{"compound": "Tl2NaKI4", "space_group": "P2/m, monoclinic", "system": "+3% uniaxial strain along [100], other dimensions held", "method": "revM11", "calculated Eg (direct) [eV]": 7.691}